- gaseous SiH3Et, name: ethylsilane: ωB97X-D3(BJ) zero-point energy 2.467 eV
- gaseous CH2FCHF2⁻, doublet, in loosely held pieces, anion of: 1,1,2-trifluoroethane: ωB97X-D3(BJ) (remark: the ion is at best metastable) zero-point energy 1.224 eV, lowest harmonic wavenumber 97 cm-1, highest harmonic wavenumber 3280 cm-1
- gaseous CH2FCF3⁻, doublet, much stretched, anion of: 1,1,1,2-tetrafluoroethane: ωB97X-D3(BJ) (remark: the ion is at best metastable) zero-point energy 1.054 eV, lowest harmonic wavenumber 62 cm-1, highest harmonic wavenumber 3354 cm-1
- gaseous Pt(MeCp)Me⁻, doublet, rearranged, anion of: methyl(methylcyclopentadienyl)platinum: ωB97X-D3(BJ) zero-point energy 3.917 eV
- gaseous RhCp(py)⁺, doublet, rearranged, cation of: (cyclopentadienyl)(pyridine)rhodium: ωB97X-D3(BJ) zero-point energy 4.809 eV
- gaseous RhBr(CO)3, name: bromotricarbonylrhodium: ωB97X-D3(BJ) zero-point energy 0.705 eV, lowest harmonic wavenumber 50 cm-1, highest harmonic wavenumber 2273 cm-1
- gaseous InMe(NH3)⁺, doublet, cation of: ammine(methyl)indium: ωB97X-D3(BJ) zero-point energy 1.983 eV
- gaseous CH2ClCH2Cl⁺, doublet, cation of: 1,2-dichloroethane: ωB97X-D3(BJ) zero-point energy 1.604 eV, lowest harmonic wavenumber 182 cm-1, highest harmonic wavenumber 3223 cm-1
- gaseous Si(SiMe3)Cl3⁻, doublet, anion of: trichloro(trimethylsilyl)silane: ωB97X-D3(BJ) zero-point energy 3.162 eV
- gaseous Y(MeCp)2, name: bis(methylcyclopentadienyl)yttrium: ωB97X-D3(BJ) zero-point energy 6.111 eV
- gaseous ZnMe(OiPr)⁻, doublet, anion of: isopropoxo(methyl)zinc: ωB97X-D3(BJ) (remark: the ion is at best metastable) zero-point energy 3.567 eV
- gaseous MoCl(OH)⁺, quartet, cation of: chloro(hydroxo)molybdenum: ωB97X-D3(BJ) zero-point energy 0.393 eV
- gaseous TaF2Cl3, name: trichlorodifluorotantalum: ωB97X-D3(BJ) zero-point energy 0.230 eV, lowest harmonic wavenumber 74 cm-1, highest harmonic wavenumber 678 cm-1
- gaseous SiF3(SMe)⁺, doublet, cation of: trifluoro(methanethiolato)silane: ωB97X-D3(BJ) zero-point energy 1.317 eV
- gaseous SF3Br⁺, doublet, cation of: bromotrifluorosulfur: ωB97X-D3(BJ) zero-point energy 0.282 eV, lowest harmonic wavenumber 90 cm-1, highest harmonic wavenumber 987 cm-1
- gaseous SOBr⁺, singlet, cation of: bromooxosulfur: ωB97X-D3(BJ) zero-point energy 0.139 eV
- gaseous Ir(EtCp)(C2H4)⁺, doublet, cation of: (ethylcyclopentadienyl)(ethylene)iridium: ωB97X-D3(BJ) zero-point energy 5.340 eV
- gaseous NiCpF, name: (cyclopentadienyl)fluoronickel: ωB97X-D3(BJ) zero-point energy 2.342 eV
- gaseous TaFCl2, name: dichlorofluorotantalum: ωB97X-D3(BJ) (remark: a ground state's spin is unsure) zero-point energy 0.114 eV
- gaseous PtBr(CO)⁺, singlet, cation of: bromo(carbonyl)platinum: ωB97X-D3(BJ) zero-point energy 0.251 eV
- gaseous GeCl3(NiPr2), name: trichloro(diisopropylamino)germane: ωB97X-D3(BJ) zero-point energy 5.487 eV
- gaseous Te(CF3)Cl⁺, doublet, cation of: chloro(trifluoromethyl)tellurium: ωB97X-D3(BJ) zero-point energy 0.418 eV, lowest harmonic wavenumber 28 cm-1, highest harmonic wavenumber 1281 cm-1
- gaseous ZrCp(OH)2, name: (cyclopentadienyl)dihydroxozirconium: ωB97X-D3(BJ) zero-point energy 2.985 eV
- gaseous Al(C5Me5)Me2⁺, doublet, cation of: dimethyl(pentamethylcyclopentadienyl)aluminium: ωB97X-D3(BJ) zero-point energy 8.018 eV